Q: What does mBEEF give for SiGe4C in I-4m2 (at 3 GPa)?
A: The density of states within about 0.2 eV of the Fermi energy is 0.022 states/eV per atom.

Q: What does AM05 give for Ag$_{4}$Al in Immm (external pressure of 10 GPa)?
A: The density of states within about 0.2 eV of the Fermi energy is 0.234 states/eV per atom.

Q: What does r2SCAN give for CoPd$_{3}$ in P4/mmm (biaxial ε$_{∥}$ = +1%, (001) plane)?
A: The density of states within about 0.2 eV of the Fermi energy is 0.942 states/eV per atom, the average Fermi velocity is 3.835 10⁵ m/s, the spin polarization ratio near the Fermi energy is -62.84 %, the maximum spin magnetic moment on a single atom is 2.247 Bohr magnetons and the average in-plane normal stress (+ tensile, − compressive) is 1.944 GPa.
When unstrained CoPd3 (phase not stated) is measured, the ordered moment is 2 μB (for Co, neutron diffraction).

Task: estimate the HSE03 result for CoMn$_{2}$Sn in F$\bar{4}$3m.
Answer: density of states within about 0.2 eV of the Fermi energy 0.458 states/eV per atom, spin polarization ratio near the Fermi energy -42.65 % and maximum spin magnetic moment on a single atom 4.035 Bohr magnetons

Task: estimate the LDA result for HfMnNiTi in P4mm.
Answer: density of states within about 0.2 eV of the Fermi energy 0.786 states/eV per atom and average Fermi velocity 3.150 10⁵ m/s

Q: What does AM05 give for CuNiSi$_{2}$Ta in I$\bar{4}$m2?
A: The density of states within about 0.2 eV of the Fermi energy is 0.214 states/eV per atom.

Q: What does HSE06 give for Al$_{3}$As$_{3}$InN in Pm?
A: The density of states within about 0.2 eV of the Fermi energy is 0.052 states/eV per atom.

Task: estimate the r2SCAN result for ordered W$_{0.5}$Mo$_{0.5}$ in Cmmm (cell parameters taken from TaMo).
Answer: density of states within about 0.2 eV of the Fermi energy 0.488 states/eV per atom and average Fermi velocity 7.677 10⁵ m/s